Within r2SCAN+rVV10, the band of the Si-H stretch of SiH bonded to three Si (the 2nd highest in wavenumber of 3 such; 2 modes per cell) at the reacting site after the step Si-H* + Ir(acac)3 → Si-Ir(acac)2* + Hacac on dimerized Si(100) slab (2×1 reconstruction, one terminal H per dimer atom) (1.2 nm² surface cell) (remark: not checked against measurements; the product may have lower forms) is found to have an infrared intensity I⊥ (per cell, field perpendicular to the surface plane) of 16 km/mol.
Within DFT-PBEsol, the band of the bend of OH bonded to Si (mixed with the motion of the slab's own bonds; the higher in wavenumber of 2 such; one mode per cell) at the reacting site before the step O-H* + SiHCl3 → O-SiHCl2* + HCl on amorphous SiO2 with 4.1 OH per nm² (1.5 nm² cell) (remark: not checked against measurements; one small patch, and a learned potential made the glass; less sure, as it couples to atoms that were held) is found to have an infrared intensity I⊥ (per cell, field perpendicular to the surface plane) of 76 km/mol.